La2MgRh4Sb3 [P-4m2], 121Sb Mössbauer spectrum / r2SCAN meta-GGA / mean isomer shift δ with respect to InSb 2.25 mm/s